DFT results

Compound  Symmetry  System  Method  Remark  Result
wet-etch step in which HF in water breaks the Si-O bond of the SiO₂ cluster model Si(OSiH₃)₂(OH)-OH  -  3 additional explicit water molecules, 1 M etchant, associative mechanism  ωB97M-V/C-PCM//B3LYP-D4  this method missed its lab check  Δ‡G at 25 °C (greatest increase from the reactants or any preceding local minimum) 66.8 kJ/mol; log10 of the reaction rate per bond in 1/s from the Eyring equation at 25 °C with 1 M etchant 1.1
InGaZnO₄ in the amorphous state  -  In atom (neighbours O at 2.11, 2.17, 2.20, 2.32 and 2.40 Å; H at 1.82 Å; nearest metal Ga at 3.04 Å; 1.82 Å from the defect) at an O vacancy holding one H (charge -1; as H on metal; the missing O was bonded to 2 In and 1 Ga; nearest metals In at 1.9 Å, In at 2.5 Å, Ga at 3.1 Å, Ga at 3.7 Å and Ga at 3.8 Å)  r2SCAN ΔSCF  not checked against measurements; a learned potential made the glass; it may ionize in a larger cell; metals trap two of the electrons, and in HSE06 such forms are almost never as stable as charge +1; without the cell's charged background, about 0.2 eV higher per unit of positive charge  In 3d core-level binding energy shift relative to the In average in the defect-free film -0.44 eV
SnTi₂C MAX phase  -  r2SCAN-relaxed structure  r2SCAN + Boltzmann transport with a constant relaxation time  this method missed its lab check on Hall coefficients for a constant mean free path; so anisotropic that a polycrystal's value can lie far from the mean  initial slope dρ_H/dB of the ordinary Hall resistivity for B ∥ a at 295 K (negative if electron-like) -4.01 ×10⁻¹⁰ m³/C; weak-field ordinary Hall constant at 295 K for a c-axis field (positive if hole-like) -1.26 ×10⁻¹⁰ m³/C; directionally averaged low-field Hall coefficient R_0 at T = 295 K -3.09 ×10⁻¹⁰ m³/C
Si-I  -  substitutional platinum atom, total magnetization (μB): 0 for q = 0, 1 for q = -1  HISS  the spin is unsure; other motions may carry the capture; the carrier changes its orbital on the way; such barriers missed their lab check, and real ones can be far lower  non-radiative hole-capture barrier by Marcus theory, starting from charge state -1 1.26 eV
gaseous HNO3  -  name: nitric acid  ωB97M-V//ωB97X-D3(BJ)  -  O(2p) character of the hole left by vertical ionisation 99 %; rms radius of the orbital vacated by ionization without geometry relaxation 1.3 Å
Σ33 (714) symmetric [112̄] tilt grain boundary in fcc iridium  -  -  r2SCAN  not checked against measurements  interfacial work of separation 4.58 J m⁻²
K dissolved interstitially in a-SiCN:H with 39% H  -  E_F halfway between the valence and conduction band edges  r2SCAN  not checked against measurements; the glass is a bond-switching model  equilibrium charge state 1 e
O₂_ads on copper (111)  -  -  rev-vdW-DF2  -  shortest adsorbate-to-substrate O–Cu bond distance 1.92 Å; intramolecular O–O bond length of the adsorbed species 1.51 Å
ordered Hf₀.₅Zr₀.₅O₂  No. 7  fluorine–hydrogen complex (F_O–Hᵢ), polar orthorhombic phase, Hf and Zr in alternate (001) planes, charge -1, spin 1/2, on the O site with 1 Hf and 2 Zr at a mean 2.11 Å, about C1 symmetry, nucleus: Zr with 6 O at 2.12 to 2.48 Å, 1 F at 2.15 Å and 1 H at 2.16 Å, with the most spin  DD-PBE0 on HSE06 geometries  not checked against measurements; this charge is never the stable one  ⁹¹Zr quadrupole coupling constant C_Q 32.9 MHz
solid C6H18SSi2 (SMILES C[Si](C)(C)S[Si](C)(C)C)  -  molecular crystal, space group C2/c, Z = 2 in the primitive cell  PBE0-D4//rev-vdW-DF2  the same calculation in rev-vdW-DF2 missed its lab check on differences between like compounds; melting and decomposition are ignored  log10(p_vap/Pa) at -25 °C 1.2; log10(p_vap/Pa) at 25 °C 3.6; log10(p_vap/Pa) at 75 °C 5.3; temperature at which the vapour pressure of the solid reaches 1 Torr 265 K
cubic TiSrO₃  -  lead substitutional on strontium  DD-RSH-CAM  -  nearest-neighbour Pb–O distance, charge state 0 2.65 Å; displacement of Pb from the lattice site in charge state 0 0.05 Å
w-AlN  -  yttrium–vacancy complex (Y_Al–V_Al), total magnetization (μB): 1 for q = -2, 0 for q = -3, metastable minimum for q = -3  HSE06 + one-dimensional multiphonon theory  the carrier changes its orbital on the way; from an extrapolated curve; other routes probably dominate; depends on where the coupling is taken; such values missed their lab check badly, and real capture can be far faster  hole capture cross section by direct multiphonon emission at room temperature for the defect in charge state -3 7.9e-19 cm²; hole capture cross section by direct multiphonon emission at 150 K for the defect in charge state -3 4e-19 cm²; hole capture cross section by direct multiphonon emission at 450 K for the defect in charge state -3 2.5e-18 cm²; direct multiphonon rate coefficient for hole capture at room temperature into the defect with initial charge q = -3 7.3e-12 cm³/s; E_a(σ_p) near 300 K, q = -3 before capture 0.06 eV
α-quartz SiO₂  -  arsenic–carbon complex (As_Si–C_O), charge -1, atom: Si with 3 O at 1.62 to 1.66 Å and 1 C at 1.77 Å, 1.7 Å from the defect  HSE06 ΔSCF on r2SCAN geometries  such values missed their lab check; the frozen core may make Si's shifts 10 to 20% too large  Si 2p binding energy shift with respect to the pristine bulk -2.32 eV
gas-phase reaction Ti(SiCl3)Cl3 → TiCl3 + SiCl3  -  -  PBE0-D3(BJ)  -  Ti-Si bond distance to the departing ligand in the reactant complex 2.553 Å; total Mayer-Wiberg bond order to the leaving ligand 0.77; reciprocal of the compliance constant of the bond that breaks 128 N/m; QTAIM charge of the leaving ligand in the reactant -0.23 e; bond snapping energy (electronic, unrelaxed fragments) 175 kJ/mol
fourth intermediate in the aqueous cleavage of the Si-N bond of Si(NH2)2F-NHSiH3 (a cluster model of silicon nitride) by HF  -  4 further explicit waters, etchant at 1 mol/L, associative path; at this point: adduct  B3LYP-D4/C-PCM  -  Si–N_LG distance (LG: leaving group) 1.939 Å; interatomic distance between Si and O in the new bond 1.724 Å; ∠(new bond, bond to LG) 93 °
one-layer-thick CuInP₂S₆ sheet with a CuInP₂S₆-type crystal structure  -  +1% isotropic in-plane strain, structural relaxation from a polar state, polarization directed upward  HSE06 on r2SCAN+rVV10 geometries  not checked against measurements  valence-band maximum (VBM) at K vs. vacuum above the slab -6.566 eV; vacuum-aligned CBM at the Gamma point (top-side vacuum reference) -3.840 eV
a bilayer of α-In2Se3-type In2S3 (fourfold side down) in AbBcA BcCaB stacking  -  sites lettered from the bottom, anions in capitals  rev-vdW-DF2  not checked against measurements; rough, as the gap is nearly or fully closed; a layer's own planes slip at some shifts, so it may keep its form only by symmetry  valence band maximum with respect to the top-surface vacuum level -7.190 eV; E_C − E_vac,top -7.184 eV
electron-induced dipolar dissociation of gaseous CrOF₂ into O⁻ and CrF₂⁺  -  -  r2SCAN-D4//ωB97X-D3(BJ)  not checked against measurements  thermodynamic threshold energy at 0 K 13.55 eV
Ge(111) with a monolayer of H (one on each outermost Ge atom)  -  etch step (*Ge)3GeH + HF(g) + NH3(g) → (*Ge)3GeF + H2(g) + NH3(g) (HF replacing H, with NH3 as the proton's relay), periodic slab with a lateral area of 1.25 nm²  HSE06-D3(BJ)//r2SCAN+rVV10  its k-points omit Γ, so the gap may be too wide  E_LUMO − E_vac of the slab (after the step, any gaseous product desorbed) -3.36 eV
the reaction ScI* → Sc* + I* on Al/Sc-terminated Al3Sc(111) precovered with 13.8 Al per nm²  -  1.16 nm² cell  rev-vdW-DF2  the saddle has no imaginary mode on a rigid slab  breaking Sc-I bond distance at the TS 4.37 Å; net Bader charge of the adsorbate at the transition state 0.27 e; E_ZPE(TS) − E_ZPE(IS) -0.01 eV
hafnon (HfSiO₄)  -  vacancy–hydrogen complex (V_O–Hᵢ), q = -2, S = 1/2, approximately C1 symmetry  HSE06  -  combined contribution of all hydrogen atoms to the net spin magnetisation 0.12 electrons; combined contribution of all hafnium atoms to the net spin magnetisation 0.55 electrons; combined contribution of all oxygen atoms to the net spin magnetisation 0.23 electrons; combined contribution of all silicon atoms to the net spin magnetisation 0.10 electrons
gas-phase dissociative ionization e⁻ + GeMe3(vinyl) → GeMe3⁺ + C2H3 + 2 e⁻  -  -  B2GP-PLYP-D3(BJ)//ωB97X-D3(BJ)  not checked against measurements  thermodynamic threshold energy at 0 K 10.06 eV
the gas-phase ion-pair formation e⁻ + NHF → NF⁺ + H⁻ + e⁻  -  -  B2GP-PLYP-D3(BJ)//ωB97X-D3(BJ)  not checked against measurements  thermodynamic threshold energy at 0 K 14.86 eV
hydroxylated m-ZrO₂(1̄11) with 4.5 × 10¹⁴ bridging OH/cm²  -  reaction Mo(CO)6 → Mo(CO)5* + CO, lateral cell area: 1.33 nm²  optB88-vdW//r2SCAN+rVV10  r2SCAN+rVV10 missed its lab check on barriers  barrier height measured from the adsorbed state 1.02 eV; E_TS − E(separated reactants) 0.29 eV